Calculations on TiCoP in Pnma with r2SCAN meta-GGA yield a density of states within about 0.4 eV of the Fermi level of 0.420 states/eV per atom.
Calculations on A15 V3Pd in Pm-3n with DFT (PBEsol) yield a density of states within about 0.4 eV of the Fermi level of 1.337 states/eV per atom, a shear modulus (Hill average) of 85.08 GPa, a Young's modulus (Hill average) of 225.6 GPa, an elastic constant C11 of 378.3 GPa, an elastic constant C12 of 134.3 GPa and an elastic constant C44 of 66.61 GPa.
Calculations on a silicon-on-gallium substitution (SiGa) in tetragonal Ir-Ga-Al compound Ir3Ga2Al in P4/mmm (1-in-8 replacement) with HSE06 hybrid DFT (remark: doubtful: the average over energy may be far from the value at the Fermi level itself, and can even change the other way) yield a density of states within about 0.4 eV of the Fermi level of 0.213 states/eV per atom.
Calculations on a neutral missing carbon atom (VC) (site 1 of 5) in monoclinic Zr2Ta4C5Si in Pm (24-atom host supercell) with r2SCAN meta-GGA yield a density of states within about 0.4 eV of the Fermi level of 0.360 states/eV per atom.
Calculations on a neutral missing platinum atom (VPt) in tetragonal Ir-Pt compound Ir3Pt in P4/mmm (48-atom host supercell) with rev-vdW-DF2 yield a density of states within about 0.4 eV of the Fermi level of 1.061 states/eV per atom.
With r2SCAN meta-GGA, we obtain for Au substituting for V in ZnV2O4 in I41/amd (1 in 8) (remark: not the ground state) a density of states within about 0.4 eV of the Fermi level of 0.253 states/eV per atom, a spin polarisation near the Fermi level of 99.56 %, a net spin moment of the cell of 12 μB and a largest spin moment on one atom of 1.604 μB.
With r2SCAN meta-GGA, we obtain for a neutral rhodium-on-copper antisite (RhCu) (site 2 of 2) in rhombohedral Ba-Rh-Cu compound BaRhCu2 in R3m (32-atom host supercell) (remark: doubtful: the average over energy may be far from the value at the Fermi level itself, and can even change the other way) a density of states within about 0.4 eV of the Fermi level of 0.550 states/eV per atom.
With r2SCAN meta-GGA, we obtain for tetragonal scandium bismuth selenide Sc4BiSe3 in I4/mmm a density of states within about 0.4 eV of the Fermi level of 0.577 states/eV per atom.
Calculations on a neutral zirconium self-interstitial (Zr(i)) in tetragonal zirconium iridium platinum silicide Zr2Ir3PtSi4 in P-4m2 (30-atom host supercell) with r²SCAN+D3(BJ)-ATM yield a density of states within about 0.4 eV of the Fermi level of 0.358 states/eV per atom.
With DFT (PBEsol), we obtain for BaMn2Sn2 in I4/mmm a density of states within about 0.4 eV of the Fermi level of 0.502 states/eV per atom and a largest spin moment on one atom of 3.606 μB.
With PBEsol+SOC, we obtain for rock-salt PuSe a density of states within about 0.4 eV of the Fermi level of 2.448 states/eV per atom, a largest spin moment on one atom of 4.874 μB and a largest orbital moment on one atom, in size of 2.166 μB.
Calculations on a titanium-on-niobium substitution (Ti(Nb)) in monoclinic niobium vanadium antimonide NbVSb4 in Cm (1-in-6 replacement) with AM05 yield a density of states within about 0.4 eV of the Fermi level of 0.420 states/eV per atom.
Calculations on a neutral missing zirconium atom (VZr) in C15 ZrCo2 (24-atom host supercell) with rSCAN yield a density of states within about 0.4 eV of the Fermi level of 1.297 states/eV per atom.
Calculations on Zr2FeSi2 in C2/m with r2SCAN meta-GGA yield a density of states within about 0.4 eV of the Fermi level of 0.551 states/eV per atom.
With DFT (PBEsol), we obtain for a titanium-on-zirconium substitution (TiZr) (site 1 of 2) in monoclinic zirconium nitride Zr3N2 in C2/m (1-in-21 replacement) a density of states within about 0.4 eV of the Fermi level of 0.468 states/eV per atom.
With rev-vdW-DF2, we obtain for HfTiPt2Se8 in P2/m a density of states within about 0.4 eV of the Fermi level of 0.273 states/eV per atom.